Calculated properties

HSE06+BSE run on wurtzite beryllium sulphide finished: 589 nm refractive index with excitonic contributions included = 2.487
HSE06+BSE run on rhombohedral KNbO3 (space group R3m), +1% uniaxial strain along [1-100] finished: 589 nm refractive index with excitonic contributions included = 2.363; vs observed: unstrained KNbO3 (Amm2): refractive index 2.2912 (single crystal, at 600 nm)
HSE06+BSE run on MgTe (magnesium telluride) (space group R-3m), uniaxial strain ε = +1% along [11-20] finished: 589 nm refractive index with excitonic contributions included = 2.636
HSE06+BSE run on Ca2Sn3O8 (space group C2/m), +1% uniaxial strain along [010] finished: 589 nm refractive index with excitonic contributions included = 1.949
HSE06+BSE run on zinc-blende AlP (space group F-43m) finished: 589 nm refractive index with excitonic contributions included = 3.100; vs observed: refractive index 3 (zincblende, 298 K)
HSE06+BSE run on SrGa2O4 (strontium gallate) (space group P21/m) finished: 589 nm refractive index with excitonic contributions included = 1.979
HSE06+BSE run on AgAlS2 (silver aluminium sulfide) (space group R-3m), uniaxially strained by -3.6% along [1-100], zero transverse strain finished: 589 nm refractive index with excitonic contributions included = 2.959; vs observed: unstrained AgAlS2 (chalcopyrite, I-42d): refractive index 2.3
HSE06+BSE run on Be2PN3 (space group Cmc21), under 5 GPa finished: 589 nm refractive index with excitonic contributions included = 2.147
G0W0+BSE run on Ruddlesden-Popper Ba2SnO4 (space group I4/mmm), +1% uniaxial strain along [001] finished: 589 nm refractive index with excitonic contributions included = 2.080
G0W0+BSE run on SrTe (space group P63/mmc), -1.2% uniaxial strain along [11-20] finished: 589 nm refractive index with excitonic contributions included = 2.558; vs observed: unstrained SrTe (Fm-3m): refractive index 2.46 (at 535 nm)
HSE06+BSE run on BaSr2ZnSi2O8 (space group P-3m1), -1.5% biaxial strain in the (11-20) plane finished: 589 nm refractive index with excitonic contributions included = 1.907
HSE06+BSE run on SrAl2O4 (strontium aluminate) (space group C2), (010) plane strained biaxially by +1.5%, remaining dimensions unchanged finished: 589 nm refractive index with excitonic contributions included = 1.755; vs observed: unstrained SrAl2O4 (P21): refractive index 1.649 (at 589 nm, least principal value)